Computed values

Formula, Space group, Case, Method, HSE06 exfoliation energy without dispersion correction [meV Å⁻²]
MgAl2Se4, R-3m, "scheme: MBD-FI, parts: layers", HSE06 without dispersion (on r²SCAN+rVV10's structures), -1.2